Calculated properties

We ran PBEsol+U on the monoclinic CrUO$_{4}$ (001) surface (space group P2$_{1}$/c) (10.7 Å thick layer) (remark: doubtful: it includes the strain energy of another functional's geometry) and found that its γ$_{surf}$ is 1.20 J m⁻².